Calculated properties

Within DFT-LDA, ScRbC2S4O2 [P-1] (remark: doubtful: it includes the strain energy of another functional's geometry) is found to have an alloy formation enthalpy from the R-3 parent compounds RbScC2O6 and RbScC2S6 of 9.725 meV atom⁻¹.